Formula & Symmetry & System & Method & Result \\
\hline
In2AlGaSb4 & I-42m & Zn substituting for Ga, 1 in 4 & GGA-PBE & computed widest band gap in the vicinity of the Fermi level 0.229 eV; computed electronic gap between occupied and empty levels 0.000 eV \\
hcp Ru & P6$_{3}$/mmc & (10$\bar{1}$0) face, 14.0 Å slab & MACE-MPA-0 (machine-learned potential) & surface energy γ 2.87 J m⁻² \\
GeSi2N4 & P21/m & (010) surface, 7.5 Å film & GGA-PBE & surface energy γ 2.36 J m⁻² \\
O3 Pb1 Sr1 & Imma & - & GGA-PBEsol & Debye temperature (elastic) 329.1 K \\